Calculated properties

r2SCAN+U predicts that CuMn<sub>3</sub>Cr<sub>2</sub>(PO<sub>4</sub>)<sub>6</sub> in P1 has a total magnetic moment per atom of 0.00 Bohr magnetons per atom. r2SCAN+rVV10 gives C22H24CuN14O6 in P-1 a cell volume per atom of 9.4 Å³/atom. r2SCAN+U+rVV10 predicts that the thallium lead chromium chloride TlPbCrCl<sub>6</sub> in P312 has a cell volume per atom of 29.7 Å³/atom. r2SCAN predicts that NbRhIrPt in Pmmm has an average atomic basin volume of niobium from Bader analysis of 11.5 Å3, an average atomic basin volume of rhodium from Bader analysis of 14.6 Å3, an average atomic basin volume of iridium from Bader analysis of 16.8 Å3 and an average atomic basin volume of platinum from Bader analysis of 16.8 Å3. r2SCAN predicts that the palladium rhodium antimonide Pd<sub>2</sub>RhSb in P4/mmm has a resistivity × MFP, worst axis of 29.1 ×10⁻¹⁶ Ω m². r2SCAN predicts that SrCu5Ga7 in Imm2 has an average partial charge on strontium by Bader partitioning of 1.26 e, an average partial charge on copper by Bader partitioning of -0.21 e and an average partial charge on gallium by Bader partitioning of -0.03 e. r2SCAN+U predicts that La4Ti9Si4O30 in C2/m has an occupation n_5d per La atom of 1.1, an E<sub>F</sub>-referenced center of mass of the occupied La 5d partial DOS of -5.97 eV, an occupation n_4f per La atom of 0.2, an E<sub>F</sub>-referenced center of mass of the occupied La 4f partial DOS of -4.95 eV, an occupation n_3d per Ti atom of 2.0 and an E<sub>F</sub>-referenced center of mass of the occupied Ti 3d partial DOS of -5.22 eV. r2SCAN gives Cu6AsSe2 in C2/c an average partial charge on copper by Bader partitioning of 0.29 e, an average partial charge on arsenic by Bader partitioning of -0.52 e and an average partial charge on selenium by Bader partitioning of -0.62 e.